Calculated properties

[r²SCAN] Fr2KGaCl6 in Fm-3m, #225: energy of formation = -1.9 eV per atom
[SevenNet-0 (machine-learned potential)] Ir7Ni in Fm-3m: energy of formation = 0.0 eV per atom
[MS2] CsGeO6I in P312, #149 (remark: doubtful: it includes the strain energy of another functional's geometry): energy of formation = -1.0 eV per atom
[MACE-MPA-0 (machine-learned potential)] Sb2B3N5 in I-4m2: energy of formation = -0.1 eV per atom
[HSE] Cr3Al in Pm-3n (remark: doubtful: it includes the strain energy of another functional's geometry): energy of formation = 0.8 eV per atom
[optB88-vdW] Ir4Hg3Si in I4/mmm: energy of formation = 0.4 eV per atom
[r²SCAN] TiVHf2S8 in P-3m1 (remark: doubtful: it includes the strain energy of another functional's geometry): energy of formation = -1.5 eV per atom
[MS2] Hf2RhHg3 in P4mm: energy of formation = -0.3 eV per atom